Computed values

hexagonal AuPd (#187) by DFT (LDA) → electronic DOS in a window of about ±0.2 eV centered on the Fermi energy 0.607 states/eV per atom, Fermi velocity averaged over the Fermi surface 5.319 10⁵ m/s
monoclinic HfAg (#11) by DFT-PBEsol (remark: doubtful: it relaxed to a cell whose proportions differ from the given one's by over 8%) → electronic DOS in a window of about ±0.2 eV centered on the Fermi energy 1.088 states/eV per atom, Fermi velocity averaged over the Fermi surface 2.344 10⁵ m/s, Hill shear modulus 29.70 GPa, Young's modulus (Voigt–Reuss–Hill average) 82.41 GPa, directionally averaged bare plasma frequency 3.601 eV, ρ × λ (directional average) 12.18 10⁻¹⁶ Ω m²
tetragonal SrNiZnAl2 (#107) by SCAN → electronic DOS in a window of about ±0.2 eV centered on the Fermi energy 0.585 states/eV per atom
hexagonal TiPtGa (#194) by DFT-PBEsol → electronic DOS in a window of about ±0.2 eV centered on the Fermi energy 0.592 states/eV per atom